Simulation summary

Compound	Symmetry	Case	Method	Remark	Result
BLa$_2$NiZn	P4/mmm	-	SCAN+rVV10	-	mean atomic volume 22.1 Å3/atom
Mn2CoAl	F-43m	-3% biaxial strain in the (110) plane	optB86b-vdW+SOC	doubtful	maximum site-projected spin moment 2.717 Bohr magnetons; maximum on-site orbital magnetic moment (absolute value) 0.043 Bohr magnetons
CdHgLaSc	F$\bar{4}$3m	-	DFT (PBEsol)	without LO-TO splitting	highest optical phonon frequency at Γ 144 cm-1
MgZn4Se2Te3	R3m	on the lattice of MgCd4Se2Te3	r2SCAN meta-GGA	-	mean nearest-neighbor separation 2.691 Å; mean bond length between the Zn site and its 4 nearest neighbours 2.729 Å